{"compound": "reaction Ni(CH2CHCH2)2* → Ni(CH2CHCH2)* + CH2CHCH2* on Ni-terminated δ-Ni2Si(100) (axes b < a < c) precovered with 2.9 CH2CHCH2 per nm²", "system": "1.05 nm² cell", "method": "rev-vdW-DF2", "remark": "the saddle has no imaginary mode on a rigid slab", "stretched Ni-C bond length in the TS geometry (bond breaking) [angstrom]": 2.65, "net adsorbate charge at the transition state from Bader analysis [e]": -0.46, "zero-point energy correction to the forward activation energy [eV]": -0.01}
{"compound": "InAl3As4", "space_group": "P-43m", "system": "Ru on Al's site, an ordered alloy", "method": "r2SCAN with HSE06 band edges", "remark": "such peaks were too low in GaN", "PL peak position for radiative electron capture by the +1 charge state [eV]": 1.15}
{"compound": "tantalum(III) nitride (TaN)", "space_group": "P-6m2", "system": "(10-10) cleavage through a layer of substitutional S on N sites, WC-type structure, 2.95 S per nm² or 1 per 4 primitive cells of the plane, neutral cell, cut between atomic planes 1.70 Å apart, with N outermost on one side and Ta on the other", "method": "r2SCAN meta-GGA", "remark": "r2SCAN probably overstates the clean faces' magnetism", "cohesive stress at a rigid separation of 2.2 Å [GPa]": 0.92}
{"compound": "zinc-blende GaAs", "space_group": "F-43m", "system": "W on Ga's site, neutral, 1 unpaired electron, 1e20 defects/cm³", "method": "HSE06 (partly with r2SCAN force constants) + T-matrix and Boltzmann transport", "remark": "the same calculation in r2SCAN missed its lab check; leaves out scattering by the defect's spin or reorientation; from a small supercell, whose images affect the defect strongly; the force constants are rough", "κL (300 K, defect mass perturbation only) [W/(m·K)]": 28.5, "lattice thermal conductivity κL at 300 K including only the force-constant perturbation of the defect [W/(m·K)]": 33.0}
{"compound": "the reaction NiCl2* + Si* → NiCl* + SiCl* on Ni/Si-terminated NiSi(010) (axes b < a < c)", "method": "optB88-vdW//rev-vdW-DF2", "remark": "the same calculation in rev-vdW-DF2 missed its lab check; the barrier may be too low, as DFT didn't follow the whole path", "Ea relative to separately adsorbed reactants [eV]": 0.25}
{"compound": "gold dialuminide (AuAl2)", "space_group": "Fm-3m", "system": "Pt diffusion by exchange with a vacancy, starting from Pt on Al's site and a vacancy of Al, whose lowest pair has Pt moved to Au's site, rich limits set by the pure elements or spontaneous vacancies, ignoring other compounds", "method": "optB86b-vdW on r2SCAN geometries", "remark": "the same calculation in r2SCAN missed its lab check; diffusion in real samples may be far faster", "Q with thermal equilibrium vacancies (Au-rich limit) [eV]": 1.75, "Q with thermal equilibrium vacancies (Al-rich limit) [eV]": 2.41}
{"compound": "sapphire (aluminum(III) oxide)", "system": "Ir at an interstitial site, charge -2, spin 1/2, about C1 symmetry, nucleus: O with 3 Al at 1.81 to 1.92 Å and 1 Ir at 2.31 Å, part of the defect, 2.31 Å from the atom with the most spin", "method": "PBEsol on HSE06 geometries", "remark": "a lower, rearranged state exists", "isotropic hyperfine interaction with the oxygen-17 nucleus [MHz]": -96.1, "anisotropic part b of the ¹⁷O hyperfine interaction (A∥ = a_iso + 2b) [MHz]": -28.0, "¹⁷O NQCC [MHz]": -3.92, "integrated spin magnetization in the atom's Voronoi volume [electrons]": 0.173}
{"compound": "Ag", "space_group": "Fm-3m", "system": "La on Ag's site", "method": "r2SCAN meta-GGA", "remark": "not checked against measurements", "heat of solution of La from bulk lanthanum [eV]": 0.11}
{"compound": "HCOOH* → COOH* + H* on Ir(211) with 1.6 hfac ligands per nm² preadsorbed", "system": "1.82 nm² cell, hfac: hexafluoroacetylacetonate", "method": "r2SCAN+rVV10//rev-vdW-DF2", "remark": "the same calculation in rev-vdW-DF2 missed its lab check on clean surfaces' barriers; the barrier may be too high, as the path starts above the reactants' lowest state; the path may rise further; only an estimate, as no saddle converged", "forward activation barrier from the adsorbed reactant [eV]": 0.53, "reverse reaction barrier with respect to separately adsorbed products [eV]": 1.44}
{"compound": "Pd2Al3", "space_group": "P-3m1", "system": "(11-20)-oriented surface, D513 structure, 16.9 Å slab, relaxed in the 1×1 cell, cut between atomic planes 2.11 Å apart, with Pd and Al outermost on both sides, for the outermost Al atom", "method": "r2SCAN meta-GGA", "out-of-plane displacement Δz from the bulk site (positive outward) [angstrom]": 0.01, "displacement parallel to the surface from the ideal bulk site [angstrom]": 0.00, "Bader charge [e]": 1.29, "minimum Al-Pd distance [angstrom]": 2.536}
{"compound": "Si0.5Ge0.5(100)-(2×1), with one Cl on each dimer atom", "system": "etch step (*Si)GeCl3 + *Ge-Cl → *Si + *Ge + GeCl4(g) (GeCl4 leaving, with a neighbour's Cl; once the site has reacted with 2 Cl2), at the Ge that starts bonded to Cl at 2.18, Cl at 2.18, Cl at 2.19, Cl at 2.78 and Si at 2.53 Å, whose 2.53 Å bond breaks, 1.22 nm² cell", "method": "HSE06-D3(BJ)//r2SCAN+rVV10", "remark": "r2SCAN+rVV10 missed its lab check on barriers; a higher saddle may lie on the way; includes the strain of a crowded layer; one random arrangement of the alloy; the saddle covers only a later part of the step", "Ea from the start of the path [eV]": 0.32, "overall Ea (max. rise from any state to a later one, incl. desorption) [eV]": 0.38}
{"compound": "bimolecular gas-phase exchange SiH3I + AlH3 → SiH4 + AlH2I", "method": "PW6B95-D3(BJ)//ωB97X-D3(BJ)", "remark": "not checked against measurements", "molar reaction enthalpy ΔrH at T = 298 K [kJ/mol]": -76.2}
{"compound": "near-interface H interstitial at Al2O3 on In0.5Ga0.5As(110)", "system": "8.0 Å into the In0.5Ga0.5As from interface 2, the lower (110) face of In0.5Ga0.5As against Al2O3, bonded to 1 As at charge +1, bonded to 1 Ga at charge -1", "method": "HSE06 hybrid DFT", "remark": "one site in one model; a metastable level; this method missed its lab check; includes rebonding", "ΔQ (0/-1) [amu^½ Å]": 14.9}
{"compound": "unsupported 4-cation-layer slab model of the rutile (P42/mnm) SnO2 (110) surface", "system": "2×1 cell, with 4 HF taken up on each face per 43 Å² cell", "method": "LDA on r2SCAN+rVV10 geometries", "remark": "not checked against measurements", "surface energy γ (mean of both faces, relative to the crystal and free HF at 0 K) [J m⁻²]": -1.01, "energy above the bulk rutile polymorph (P42/mnm) plus free HF at 0 K [meV per cation]": -339.3, "energy of adsorption on the initially bare film, per HF (negative when energetically favoured) [eV]": -1.581}
{"compound": "ferroelectric orthorhombic hafnium(IV) oxide", "system": "Y–H complex (Y_Hf–H_i), in its lowest form at each charge", "method": "HSE06 hybrid DFT", "remark": "not checked against measurements", "V_rel (q = 0) [Å^3]": 7.9, "rate of change of formation energy with (001) in-plane biaxial tensile strain at charge 0 [meV/%]": -141, "formation energy change per unit tensile strain under [100] uniaxial stress, defect charge 0 [meV/%]": -39}
{"compound": "amorphous Ga-Zn-O with Ga:Zn = 5:1", "system": "O atom (neighbours Ga at 1.84 Å (which has 4 O), Ga at 1.87 Å (4 O), Ga at 1.93 Å (5 O)), defect-free, quenched sample 2, 1 eV broadening, energy scale calibrated to ZnO's measured peak", "method": "r2SCAN with half a core hole", "remark": "such values missed their lab check; a learned potential made the glass", "photon energy at which the O K-edge absorption cross section first reaches 0.25 Mb [eV]": 532.82, "O K-edge XAS centroid (528–548 eV) [eV]": 539.56, "location of the 1st of 3 maxima in the O K-edge absorption cross-section [eV]": 535.9, "O K-edge absorption peak energy (2nd of 3 peaks) [eV]": 541.0, "position of the 3rd of 3 oxygen K-edge X-ray absorption peaks [eV]": 544.1}